Calculated properties

Compound	Space group	Method	Remark	Density of states within about 0.2 eV of the Fermi level [states/eV per atom]	Mean Fermi velocity [10⁵ m/s]	Spin polarisation near the Fermi level [%]	Largest spin moment on one atom [μB]
VMnIrPt	Pmmm	r²SCAN-L	doubtful	0.863	3.278	-13.77	3.071